Computed values

PBEsol on r²SCAN geometries predicts that H on O's site (1.1 Å outside the electrode's outer plane that the polarization points towards; nearest its centre are H at 0.0 Å, W at 2.0 Å and W at 2.0 Å) in a stack of metal–insulator–metal stack of o-Hf0.5Zr0.5O2 and two W(001) contacts, enriched in oxygen by 6.0 atoms per nm² (remark: atoms' shifts narrowly missed their lab check; one small model of the interface; the stack has a lower, rebuilt form; includes a wider rearrangement of the stack) has an initial-state W 4f binding-energy shift caused by the defect (one atom 3.0 Å from the defect's centre) of 0.08 eV, an initial-state O 1s binding-energy shift caused by the defect (one atom 3.1 Å from the defect's centre) of 0.25 eV, an initial-state W 4f binding-energy shift caused by the defect (one atom 3.2 Å from the defect's centre) of 0.09 eV, an initial-state O 1s binding-energy shift caused by the defect (one atom 3.3 Å from the defect's centre) of 0.16 eV, an initial-state O 1s binding-energy shift caused by the defect (one atom 3.4 Å from the defect's centre) of 0.48 eV and an initial-state Zr 3d binding-energy shift caused by the defect (one atom 3.4 Å from the defect's centre) of 0.30 eV.